| Formula | Symmetry | Theory | Optical dielectric constant (real part, 633 nm) | Imaginary part of the dielectric constant at a wavelength of 633 nm |
|---|---|---|---|---|
| AgAu7Ga3 | C2/m, #12 | DFT (r2SCAN) | -20 | 17 |
| BaMg10Zn2 | Fmmm | DFT (r2SCAN) | -24 | 18 |
| Ag5Se2F2 | C2/m, #12 | DFT (r2SCAN) | 5.5 | 1.2 |
| Ca2Pd3AuAl4 | P-4m2 | DFT (r2SCAN) | -13 | 9.8 |
| Y3Mg9Pd2 | Immm, #71 | DFT (r2SCAN) | -9.8 | 11 |
| Ti2Rh5As | Pbam | DFT (r2SCAN) | 18 | 32 |
| K4NaU3O12 | Im-3m, #229 | DFT (r2SCAN) | 4.4 | 0.16 |
| HfPd9Zn2 | P4/mmm, #123 | DFT (r2SCAN) | 10 | 24 |
| Pd3Zn3Al | R-3m, #166 | DFT (r2SCAN) | -15 | 8.1 |
| EuAuAs | P63/mmc | DFT (r2SCAN) | 15 | 12 |
| Sc6RhAl5 | Cmmm, #65 | DFT (r2SCAN) | -0.21 | 24 |
| V8MoRu2 | C2/m, #12 | DFT (r2SCAN) | 1.9 | 34 |
| Pd3PtAl3Ge | R3, #146 | DFT (r2SCAN) | 3.3 | 27 |
| Hf4ZnGa3 | Pmm2 | DFT (r2SCAN) | -2.9 | 13 |
| YSn4 | Imma, #74 | DFT (r2SCAN) | -23 | 25 |
| ZrPd2Au | I4/mmm, #139 | DFT (r2SCAN) | 16 | 25 |
| V6Mo5As | Immm, #71 | DFT (r2SCAN) | 1.7 | 34 |
| ZrNb2P | Cmcm, #63 | DFT (r2SCAN) | 3.5 | 23 |
| BaAu4Ga | C2/m, #12 | DFT (r2SCAN) | -10 | 16 |
| Y2AuAl2 | P4/mbm, #127 | DFT (r2SCAN) | 0.23 | 21 |
| Au3In2Ga | Cmcm, #63 | DFT (r2SCAN) | -21 | 24 |
| Sr2PtZn6 | P-3m1, #164 | DFT (r2SCAN) | -14 | 16 |
| La2Ga3Al3 | P-6m2 | DFT (r2SCAN) | -9.7 | 31 |
| Cr2Al | I4/mmm, #139 | DFT (r2SCAN) | 12 | 22 |